Task: estimate the r2SCAN+rVV10 result for a full inhibitor layer of p-toluidine (bound by toluidine → C7H8N* + ½ H2) on bare Ru(0001) surface (surface cell area 1.57 nm², 1.9 molecules nm⁻²).
Answer: surface work function 3.59 eV

Q: What does RPBE on rescaled r2SCAN geometries give for a freestanding 0.73 nm thick membrane with (111) surface orientation, made of Mo (Im-3m, #229) (8 atomic planes, ordered array of 5.8 F adatoms per nm² on the upper surface) (remark: this method missed its lab check on elements' work functions)?
A: The electron work function W, mean of the top and bottom sides is 4.18 eV.